## Pt₁₂AgZn₃ (space group P4/mmm), neutral antisite Ag on the Zn sublattice (site 1 of 2), 32-atom cell
DFT (PBEsol) results
density of states within about 0.4 eV of the Fermi energy: 0.790 states/eV per atom

## ordered Cd₀.₅Hg₀.₅S (112̄0) surface (space group R3m), 8.3 Å film
DFT-LDA results
ionization potential (IP): 6.0 eV

## CoNi (0 0 1) surface (space group Pnma), 9.9 Å film
r²SCAN+rVV10 results
remark: doubtful
density of states within about 0.2 eV of the Fermi energy: 0.923 states/eV per atom
spin polarization near the Fermi level: -55.62 %

## Au₃In₄Bi₃ (space group P3m1), substitutional Cu on the Au site (next to 3 Au and 4 In), 1 in 9
DFT (r2SCAN) results
substitutional energy: 0.4 eV

## Y2Pt3ZnGa4 (space group C222)
DFT (r2SCAN) results
unit cell dimension a: 5.844 angstrom
b-axis length: 5.870 angstrom
lattice parameter c: 10.69 angstrom

## Mo3Al8 (space group C2/m), Si substituting for Al (site 2 of 4), 1 in 24
hybrid DFT (HSE06) results
substitutional energy: 0.5 eV

## ordered Sn₀.₂₅Ge₀.₇₅Se₀.₈₇₅Te₀.₁₂₅ (space group Pm), neutral Ge monovacancy (site 5 of 6), 32-atom cell, from the pure elements
PET-OMat-S (machine-learned potential) results
remark: doubtful: it includes the strain energy of another functional's geometry
E_form: 0.9 eV

## TiAuIn₂ (space group P4/mmm), substitutional Pb on the In site, 1 in 16
DFT (r2SCAN) results
density of states within about 0.4 eV of the Fermi energy: 0.512 states/eV per atom

## KNaZn₃O₄ (space group Cm), neutral Zn monovacancy (site 3 of 3), 27-atom cell
DFT (PBEsol) results
total spin moment ms of the cell: 1.928 Bohr magnetons
maximum site-projected spin moment: 0.456 Bohr magnetons

## Y₆Sb₅Se (space group C2/m), substitutional Si on the Sb site (site 2 of 3), 1 in 15
DFT-LDA results
remark: doubtful: it includes the strain energy of another functional's geometry
substitutional energy: 1.1 eV

## SrPt2Si (space group P6222), (11-20) surface, 7.2 Å film
MS0 results
theoretical energy band gap: 0.0 eV

## titania-II (space group Pbcn), substitutional Ir on the Ti site, 1 in 8
hybrid DFT (HSE06) results
theoretical energy gap between occupied and unoccupied states: 1.471 eV
total spin moment ms of the cell: 1 Bohr magnetons
maximum site-projected spin moment: 0.565 Bohr magnetons